We ran HSE03 on a Ga2HfTi3(110) slab (space group Pmc2_1) (d_slab = 9.5 Å) (remark: doubtful: it includes the strain energy of another functional's geometry) and found that its surface energy γ is 2.08 J/m2. We ran LDA on a sheet of Pt3Se4Te2 and found that its calculated largest spacing between adjacent energy levels near the Fermi level is 0.984 eV and its calculated occupied-unoccupied gap is 0.984 eV. We ran HSEsol on a (010)-oriented film of dicalcium manganate (Ca2MnO4) (~14 Å thick, indexed on the ordered crystal's axes) and found that its magnetic moment per atom is 0.43 μB per atom. When Ag_Ti in CuTiZr (space group P4/nmm) (1 in every 8 substituted) is calculated with r²SCAN, the ΔE_sub is 1.36 eV.